r2SCAN+rVV10 gives lone Cs atom on a free-standing 1H-MoS2 sheet, one layer thick, with Re substituting for one Mo (where the adatom comes to rest) (remark: the spin state depends on the k-mesh) a m_Hirshfeld(Cs) of 0.00 μB and a net magnetic moment (spin) of 0.0 μB.
RPBE//r2SCAN+rVV10 predicts that the reaction O-H* + O-GeMe3* → (O)2GeMe2* + CH4 (later ligand exchange; following O-H* + GeMe4 → O-GeMe3* + CH4; the grafted Ge is bonded to one O of the surface) on non-crystalline SiO2 bearing 4.1 surface OH groups per nm² (calculated in a cell of 1.45 square nanometers) (remark: not checked against measurements; one patch of a glass that a learned potential made) has an energy of reaction including desorption of the gaseous product of -0.41 eV, a ΔE_rxn to the adsorbed products, prior to product desorption of -0.34 eV and an energy of desorption of the volatile reaction product of -0.07 eV.
ωB97M-V//ωB97X-D3(BJ) gives the gas-phase abstraction Sc(Me-amd)3 + H → Sc(CH3NC(CH2)NCH3)(Me-amd)2 + H2 (Me-amd: N,N'-dimethylacetamidinate) a κ_Eck at 100 °C for the highest-lying TS of 4.6, a κ_Eck at 200 °C for the highest-lying TS of 2.5, a κ_Eck at 300 °C for the highest-lying TS of 1.9 and a κ_Eck at 400 °C for the highest-lying TS of 1.6.
HSE06+D3(BJ) predicts that the sulfur vacancy with an added chlorine atom near the interface of amorphous HfO2 deposited on monolayer WS2 (d = 1.5 Å from interface 1 into ML WS2) (remark: one site in one model; includes a wider rearrangement of the stack; its depth differs with its charge; not checked against measurements) has an E_bind of Cl (isolated-atom reference, positive = stable against loss of the atom), same charge -1 with and without the atom of 3.51 eV, an E_bind of Cl (isolated-atom reference, positive = stable against loss of the atom), same charge -2 with and without the atom of 4.14 eV and an atomic Cl binding energy (positive if bound), E_F at the CBM of single-layer WS2 of 4.06 eV.
HSE06 on r2SCAN geometries predicts that an O atom (bonded to 1 In, 1 Ga and 1 Zn; 3.23 Å from the defect) at interstitial H (charge -1; as a hydroxyl; nearest metals Ga at 2.4 Å, Ga at 2.5 Å, In at 2.6 Å, In at 2.7 Å and Zn at 3.2 Å) in In-Ga-Zn oxide (amorphous, 3:1:2 metal atomic ratio) (remark: such values missed their lab check; a learned potential made the glass; it may ionize in a larger cell; metals trap two of the electrons, and in HSE06 such forms are almost never as stable as charge +1) has a ¹⁷O quadrupole coupling constant (C_Q) of 5.42 MHz.
RPBE//rev-vdW-DF2 gives cyclo[C(CH3)(SiCl3)CHCHCHCH]* → (MeCp)* + SiCl3* on the Sc/Si-terminated ScSi(010) surface (c < a < b setting) (remark: the path may rise further; the barrier may be far too high, as the path may not begin at the reactant's lowest pose; only an estimate, as no saddle converged; the reactant is unbound in this method, so this means little) an activation energy (E_a) relative to the adsorbed reactant state of 0.26 eV.
PBEsol gives a freestanding 1.13 nm thick membrane with (111) surface orientation, made of Pt (space group Fm-3m, No. 225) (5 layers of atoms, upper face decorated with ordered nitrogen adatoms at an areal density of 7.5 nm⁻²) (remark: not checked against measurements; the adsorbed layer is unstable against desorbing as molecules) an E_ads per N atom (vs. ½ N2, negative = exothermic, ZPE excluded) of 0.50 eV.
r2SCAN ΔSCF predicts that the Rh_{i} defect in 4H-SiC (space group P63mc, No. 186) (4H polytype, charge -1, atom: Si with 4 C at 1.76 to 1.89 Å, 3.8 Å from the defect) (remark: such values missed their lab check; the frozen core may make Si's shifts 10 to 20% too large) has a Si 2p core-level shift relative to the same site in the perfect crystal of -0.72 eV, a Si 2p core-level binding energy shift relative to the average over Si sites in the perfect crystal of -0.70 eV, an initial-state contribution to the Si 2p core-level shift relative to the same site in the perfect crystal of -0.69 eV and a final-state contribution to the Si 2p core-level shift relative to the same site in the perfect crystal of -0.03 eV.
r2SCAN ΔSCF on r2SCAN+rVV10 geometries gives an O atom (in C4H10AlO; bonded to C and Al, and to Si of the surface) of the adsorbed product of the step AlMe2(OiPr) → AlMe(OiPr)* + Me* on bare (0001) β-Si3N4 (adsorbed at a surface density of 0.67 × 10¹⁴ per cm²) (remark: its lab check passed, but had no case like this; the surface is metastable, as it has a lower form; the product may have lower forms) a BE(O 1s) relative to E_vac of the surface prior to adsorption (single-line experimental calibration) of 538.37 eV.
ωB97M-V/SMD//B3LYP-D4 gives the reaction Si(OH)2(NH2)(OSiH3) + H2O2 → Si(OH)2(NH2)(OOH) + SiH3(OH) in aqueous solution (1 M undissociated species in pure water, implicit solvent only) (remark: checked against only a few measurements) a ΔG_rxn at 25 °C of 25.6 kJ mol⁻¹ and a Δ_rE (electronic) of 28.0 kJ mol⁻¹.
rev-vdW-DF2 + harmonic transition-state theory gives inward diffusion of Cl at the Si/Ti-terminated Ti5Si3(0001) surface (2.1 Cl atoms/nm², from its most stable site on the surface to that up to 2.15 Å deep) (remark: not checked against measurements) a lg(k/s⁻¹) at 200 °C of -29.3, a lg(k/s⁻¹) at 300 °C of -22.1 and a lg(k/s⁻¹) at 400 °C of -17.0.
HSE06 predicts that the Mg_{Al}–H_{i} center in AlN (total magnetic moment 1 μB for q = +1 and 0 μB for q = 0) (remark: such barriers missed their lab check, and real ones can be far lower) has a classical hole capture barrier at charge 0 from the configuration coordinate diagram of 0.10 eV.
RPBE//rev-vdW-DF2 gives CO adsorbed on Si-terminated IrSi(011) (axes b < a < c) with 15.3 Si per nm² adsorbed beforehand (1.57 nm² of surface per periodic cell) (remark: the same calculation in rev-vdW-DF2 missed its lab check on clean surfaces; the surface itself rearranges; the layer is metastable) an adsorption energy E_ads (negative = bound) of -0.20 eV and an adsorption energy penalty vs. the clean surface (positive = weaker binding) of 0.88 eV.
LDA predicts that substitutionally doped TiO2 (α-PbO2 prototype, 16 formula units) with Ga occupying 1 of the Ti sites and Cl occupying 1 of the O sites (lowest in energy of the arrangements tried, cell shape and volume relaxed) (remark: the same calculation in r2SCAN+rVV10 missed its lab check; the rutile cell can't hold a distortion that may lower it; these methods wrongly put other TiO2 phases below rutile; the α-PbO2-type cell's phonons weren't tested) has an energy difference ΔE relative to the rutile structure of -10.6 meV per formula unit.
harmonic transition-state theory on optB88-vdW//rev-vdW-DF2 gives the decomposition of CH3CCH2* into CH2CCH2* and H* over the Mo/Si-terminated (110) facet of MoSi2 in its tetragonal phase (remark: the same calculation in rev-vdW-DF2 missed its lab check on barriers) a lg(k_fwd/s⁻¹) at 200 °C of 11.1, a lg(k_fwd/s⁻¹) at 300 °C of 11.4, a lg(k_fwd/s⁻¹) at 400 °C of 11.7 and a log10 k_b (s⁻¹ per site, unit coverages) at 300 °C of 9.8.
r2SCAN predicts that interstitial Pd in B4C (space group Cm) has a Bader charge on Pd for defect charge state q = +2 of -0.09 e, a Bader charge on Pd for defect charge state q = +1 of -0.02 e, a Bader charge on Pd for defect charge state q = 0 of -0.12 e and a Bader charge on Pd for defect charge state q = -2 of 0.01 e.